Calculated properties

According to GGA-PBEsol, monoclinic Ag<sub>6</sub>BiSbO<sub>8</sub> (P2, no. 3) has an Ag-site bond distance averaged over the first neighbor shell of 2.542 angstrom.
According to GGA-PBEsol, monoclinic Ag<sub>2</sub>H<sub>2</sub>OS (Pm, no. 6) has an Ag-site bond distance averaged over the first neighbor shell of 2.735 angstrom.